First-principles data

Formula, Symmetry, System, Functional, Remark, Result
RbVP2S7, C2, "Br substituting for S (site 2 of 4), 1 in 28", MACE-MPA-0 (machine-learned potential), -, substitution energy 0.15 eV
cubic InNiGe, "F4̄3m, No. 216", "neutral nickel-on-germanium antisite, 24-atom cell, from the pure elements", DFT (PBEsol), doubtful, formation energy 1.00 eV
tetragonal Nb₅S₄, "I4/m, No. 87", "tellurium atom occupying a sulfur lattice site, 1 in 12", r2SCAN meta-GGA, -, substitution energy 1.67 eV
monoclinic HfVO₄, "P2/c, No. 13", "neutral oxygen vacancy (4-fold site), 24-atom cell", DFT (PBEsol), -, density of states within about 0.4 eV of the Fermi level 0.348 states/eV per atom; spin polarisation near the Fermi level 87.65 %; net spin moment of the cell 4 μB; largest spin moment on one atom 0.929 μB
monoclinic CsZnI₃ (001) surface, "C2/m, No. 12", 12.3 Å film, DFT-LDA, -, theoretical smallest direct gap 3.251 eV
MnSe, Amm2, "As substituting for Se (5-fold site), 1 in 12", r2SCAN meta-GGA, -, net spin moment of the cell 1 μB; largest spin moment on one atom 4.361 μB
tetragonal CdSnZn₂Te₄ (100) surface, "I4̄, No. 82", 16.3 Å film, DFT (PBEsol), -, surface energy 0.26 J/m²
tetragonal Hg₂SiTe₄, "I4̄2m, No. 121", -, DFT (PBEsol), -, lowest optical phonon at the zone centre (negative if imaginary) 35.49 cm⁻¹